DFT results

Crystal & System & Method & Remark & Result \\
\hline
TiN(100) (clean surface) & reaction [C2H3O2]* + Ru(chd)(CO)3 → [C2H3O2]Ru(chd)(CO)2* + CO (Ru(chd)(CO)3 = tricarbonyl(1,3-cyclohexadiene)ruthenium) at a full inhibitor layer of acetic acid (bound by AcOH → C2H3O2* + ½ H2; 5.6 per nm²), 1.78 nm² cell & optB88-vdW//r2SCAN+rVV10 & not checked against measurements; from a constrained structure, not a true saddle & transition-state energy relative to the separated reactants 3.59 eV \\
amorphous SiO2 with 4.1×10¹⁴ OH/cm² & reaction O-H* + Ir(acac)3 → O-Ir(acac)2* + Hacac (Ir(acac)3 = tris(acetylacetonato)iridium) at a full inhibitor layer of (dimethylamino)trimethylsilane (bound by SiMe3(NMe2) + H* → SiC3H9* + C2H7N; 2.8 per nm²), less one molecule per cell,, 1.45 nm² cell & ωB97M-V//r2SCAN+rVV10 & not checked against measurements; from a constrained structure, not a true saddle; one patch of a glass that a learned potential made; the slab has a lower form; the top may be a constrained point on the way into the layer & transition-state energy relative to the separated reactants 0.79 eV \\
amorphous Si3N4 with 4.3 NH2 and 4.3 NH per nm² & reaction N-H* + MoO2(acac)2 → N-MoO2(acac)* + Hacac (MoO2(acac)2 = bis(acetylacetonato)dioxomolybdenum) at a full inhibitor layer of acetic acid (bound by AcOH + NH2* → C2H3O2* + NH3; 4.3 per nm²), 1.16 nm² cell & optB88-vdW//r2SCAN+rVV10 & not checked against measurements; an unconfirmed saddle; its edge-sharing tetrahedra may be unusually reactive; one patch of a glass that a learned potential made; the slab has a lower form & transition-state energy relative to the separated reactants 0.75 eV; activation energy from the adsorbed state 2.01 eV; TS energy on the inhibited surface relative to that on the uninhibited surface, each at its best site 1.40 eV \\
wurtzite CoO(0001) with 5.7 bridging OH per nm² (a model of native cobalt oxide) & reaction O-H* + Ru(EtCp)2 → O-Ru(EtCp)* + EtCpH (Ru(EtCp)2 = bis(ethylcyclopentadienyl)ruthenium) at a full inhibitor layer of acetylacetone (enol) (bound by Hacac + OH* → C5H7O2* + H2O; 2.8 per nm²), less one molecule per cell,, 1.40 nm² cell & optB88-vdW//r2SCAN+rVV10 & not checked against measurements; an unconfirmed saddle; other bonds change too; this method nearly closes the oxide's gap & transition-state energy relative to the separated reactants 1.64 eV; activation energy from the adsorbed state 2.66 eV; TS energy on the inhibited surface relative to that on the uninhibited surface, each at its best site 1.01 eV \\
hydrogenated amorphous silicon carbonitride (SiCN:H) with 39% H (modelled as Si36N22C28H54) & reaction Si-CH3 + HBr → Si-Br + CH4 of one molecule with one Si-CH3 bond, at one 1.87 Å bond picked for a low product, with the attacked Si bonded to 2 N and 2 C, and the leaving C to 3 H and 1 Si at angles of 110°, 111° and 113° to the bond & r2SCAN on r2SCAN+rVV10 geometries & barely checked against measurements; the glass is a bond-switching model; probably about 0.2 eV too low, to judge by coupled cluster on molecules & TS energy (relative to the isolated molecule and bare glass) 1.15 eV; transition-state energy above the molecule's lowest state beside the bond 0.51 eV \\
amorphous HfO2 with 6.7×10¹⁴ OH/cm² & reaction MoCl5 → MoCl4* + Cl*, 1.19 nm² cell & rev-vdW-DF2//r2SCAN+rVV10 & r2SCAN+rVV10 missed its lab check on barriers; one patch of a glass that a learned potential made; other bonds change too & transition-state energy relative to the separated reactants -2.16 eV \\
hydroxylated monoclinic ZrO2 (-111) surface with a bridging OH density of 4.5 nm⁻² & reaction Ru(tmm)(CO)3 → Ru(tmm)(CO)2* + CO (Ru(tmm)(CO)3 = tricarbonyl(trimethylenemethane)ruthenium) at a full inhibitor layer of bis(dimethylamino)dimethylsilane (bound by SiMe2(NMe2)2 + H* → SiC4H12N* + C2H7N; 2.3 per nm²), less one molecule per cell,, 1.33 nm² cell & ωB97M-V//r2SCAN+rVV10 & not checked against measurements; an unconfirmed saddle & transition-state energy relative to the separated reactants 0.44 eV; activation energy from the adsorbed state 1.52 eV; TS energy on the inhibited surface relative to that on the uninhibited surface, each at its best site -0.25 eV \\
bare ruthenium(0001) & reaction Ru(tmm)(CO)3 → C7H5O3Ru* + H* (by C-H scission; Ru(tmm)(CO)3 = tricarbonyl(trimethylenemethane)ruthenium) at a full inhibitor layer of butanethiol (bound by BuSH → C4H9S* + ½ H2; 5.7 per nm²), 1.57 nm² cell & optB88-vdW//r2SCAN+rVV10 & not checked against measurements; from a constrained structure, not a true saddle; the inhibitors move aside, over an unknown barrier & transition-state energy relative to the separated reactants 4.56 eV; activation energy from the adsorbed state 5.07 eV; TS energy on the inhibited surface relative to that on the uninhibited surface, each at its best site 7.29 eV \\
bare copper(111) & reaction Ru(tmm)(CO)3 → Ru(tmm)(CO)2* + CO* (Ru(tmm)(CO)3 = tricarbonyl(trimethylenemethane)ruthenium) at a full inhibitor layer of diethyl sulfide (bound by Et2S → C4H9S* + ½ H2; 2.7 per nm²), less one molecule per cell,, 1.48 nm² cell & optB88-vdW//r2SCAN+rVV10 & not checked against measurements; the inhibitors move aside, over an unknown barrier & transition-state energy relative to the separated reactants 0.16 eV; activation energy from the adsorbed state 0.43 eV; TS energy on the inhibited surface relative to that on the uninhibited surface, each at its best site 0.20 eV; reaction energy with the products still adsorbed, referenced to the separated reactants -0.64 eV \\
amorphous Al2O3 with 7.2×10¹⁴ OH/cm² & reaction O-H* + Mo(PhEt)2 → O-Mo(PhEt)(PhEt·H)* (Mo(PhEt)2 = bis(ethylbenzene)molybdenum) at a full inhibitor layer of acetic acid (bound by AcOH + OH* → C2H3O2* + H2O; 5.4 per nm²), 1.11 nm² cell & HSE06-D3(BJ)//r2SCAN+rVV10 & not checked against measurements; an unconfirmed saddle; one patch of a glass that a learned potential made; the reference layer relaxed to a lower form; the slab has a lower form & transition-state energy relative to the separated reactants 4.49 eV; activation energy from the adsorbed state 5.29 eV; TS energy on the inhibited surface relative to that on the uninhibited surface, each at its best site 4.14 eV \\
amorphous carbon-doped silicon oxide (SiCOH) with a methyl/Si molar ratio of two thirds (represented by Si27C18O45H54) & reaction Si-CH3 + HF → Si-F + CH4 of one molecule with one Si-CH3 bond, at one 1.83 Å bond picked as typical, with the attacked Si bonded to 3 O and 1 C, and the leaving C to 3 H and 1 Si at angles of 110°, 110° and 113° to the bond & PBE0-D3(BJ) on r2SCAN+rVV10 geometries & barely checked against measurements; the glass is a bond-switching model; probably about 0.2 eV too low, to judge by coupled cluster on molecules & TS energy (relative to the isolated molecule and bare glass) 1.53 eV; transition-state energy above the molecule's lowest state beside the bond 1.96 eV \\
amorphous TiO2 with 4.1 OH per nm² & reaction O-H* + Ru(EtCp)2 → O-Ru(EtCp)* + EtCpH (Ru(EtCp)2 = bis(ethylcyclopentadienyl)ruthenium) at a full inhibitor layer of acetylacetone (enol) (bound by Hacac + OH* → C5H7O2* + H2O; 2.0 per nm²), less one molecule per cell,, 1.46 nm² cell & HSE06-D3(BJ)//r2SCAN+rVV10 & not checked against measurements; one patch of a glass that a learned potential made & transition-state energy relative to the separated reactants 1.40 eV; activation energy from the adsorbed state 2.56 eV; TS energy on the inhibited surface relative to that on the uninhibited surface, each at its best site 1.06 eV; reaction energy with the products still adsorbed, referenced to the separated reactants 0.27 eV; net reaction energy with reactants and products at infinite separation 1.29 eV \\
sp²-bonded amorphous phase of BN & reaction B-N + HF → B-F + H-N of one molecule with one B-N bond, at one 1.46 Å bond picked as typical, with the attacked B bonded to 3 N, and the leaving N to 3 B at angles of 121° and 129° to the bond & PBE0-D3(BJ) on r2SCAN+rVV10 geometries & barely checked against measurements; the glass is a bond-switching model; probably about 0.2 eV too low, to judge by coupled cluster on molecules & TS energy (relative to the isolated molecule and bare glass) 0.74 eV; transition-state energy above the molecule's lowest state beside the bond 1.16 eV \\
4H-polytype SiC(000-1) otherwise covered by H & reaction C2H4(g) → C2H4* (addition to dangling bonds; one C atom bonds to each site) at two neighbouring top atoms (bare C and bare C), 0.98 nm² cell & RPBE//r2SCAN+rVV10 & r2SCAN+rVV10 missed its lab check on barriers; a spin crossing wasn't calculated; its electronic state is in doubt & transition-state energy relative to the separated reactants 0.33 eV; energy barrier of the reverse step 3.19 eV \\
amorphous organosilicate dielectric (SiCOH) with a CH2 bridge fraction of 0.25 (model composition Si32C16O48H32) & reaction Si-O + H2O → Si-OH + H-O of one molecule with one Si-O bond, at one 1.62 Å bond picked for a low product, with the attacked Si bonded to 4 O, and the leaving O to 2 Si at an angle of 162° to the bond & r2SCAN on r2SCAN+rVV10 geometries & barely checked against measurements; the glass is a bond-switching model; probably about 0.2 eV too low, to judge by coupled cluster on molecules & TS energy (relative to the isolated molecule and bare glass) 1.08 eV; transition-state energy above the molecule's lowest state beside the bond 1.32 eV \\
amorphous Si2N2O & reaction Si-N + NH3 → Si-NH2 + H-N of one molecule with one Si-N bond, at one 1.76 Å bond picked for a low transition state, with the attacked Si bonded to 2 O and 2 N, and the leaving N to 3 Si at angles of 116° and 130° to the bond & r2SCAN+rVV10 & barely checked against measurements; a learned potential made the glass; probably about 0.2 eV too low, to judge by coupled cluster on molecules & TS energy (relative to the isolated molecule and bare glass) 0.41 eV; transition-state energy above the molecule's lowest state beside the bond 0.57 eV \\
bare tungsten(110) & reaction HfCp(NMe2)3 → C11H22HfN3* + H* (by C-H scission; HfCp(NMe2)3 = (cyclopentadienyl)tris(dimethylamido)hafnium) at a full inhibitor layer of acetylacetone (enol) (bound by Hacac → C5H7O2* + ½ H2; 2.7 per nm²), less one molecule per cell,, 1.48 nm² cell & optB88-vdW//r2SCAN+rVV10 & not checked against measurements & transition-state energy relative to the separated reactants -0.67 eV; activation energy from the adsorbed state 1.20 eV; TS energy on the inhibited surface relative to that on the uninhibited surface, each at its best site 1.85 eV; reaction energy with the products still adsorbed, referenced to the separated reactants -1.69 eV \\
FSG (SiOF) with 7 at.% F (modeled as Si36F8O68) & reaction Si-O + HF → Si-F + H-O of one molecule with one Si-O bond, at one 1.62 Å bond picked for a low transition state, with the attacked Si bonded to 1 F and 3 O, and the leaving O to 2 Si at an angle of 122° to the bond & rev-vdW-DF2 on r2SCAN+rVV10 geometries & barely checked against measurements; the glass is a bond-switching model; probably about 0.2 eV too low, to judge by coupled cluster on molecules; the attacked bond doesn't fully break & TS energy (relative to the isolated molecule and bare glass) 0.64 eV; transition-state energy above the molecule's lowest state beside the bond 0.96 eV \\
amorphous GeS2 network & reaction Ge-S + HF → Ge-F + H-S of one molecule with one Ge-S bond, at one 2.23 Å bond picked as typical, with the attacked Ge bonded to 4 S, and the leaving S to 2 Ge at an angle of 109° to the bond & r2SCAN on r2SCAN+rVV10 geometries & barely checked against measurements; a learned potential made the glass; probably about 0.2 eV too low, to judge by coupled cluster on molecules & TS energy (relative to the isolated molecule and bare glass) 1.06 eV; transition-state energy above the molecule's lowest state beside the bond 0.95 eV \\
amorphous WO3 with 4.1 OH per nm² (a model of tungsten's native oxide) & reaction RuCpEt(CO)2 → Ru(C5H5)(CO)2* + Et* (RuCpEt(CO)2 = dicarbonyl(cyclopentadienyl)(ethyl)ruthenium), 1.46 nm² cell & ωB97M-V//r2SCAN+rVV10 & r2SCAN+rVV10 missed its lab check on barriers; from a constrained structure, not a true saddle; one patch of a glass that a learned potential made & transition-state energy relative to the separated reactants 0.20 eV \\
amorphous CaMgSi2O6 network & reaction Mg-O + H2O → Mg-OH + H-O of one molecule with one Mg-O bond, lowest found in a search over such bonds & rev-vdW-DF2 on r2SCAN+rVV10 geometries & barely checked against measurements; a learned potential made the glass; probably about 0.2 eV too low, to judge by coupled cluster on molecules; the search is unsure in glasses with a metal; the molecule may have easier ways to react; the attacked bond doesn't fully break; includes a lasting rearrangement of the glass & TS energy (relative to the isolated molecule and bare glass) -0.90 eV \\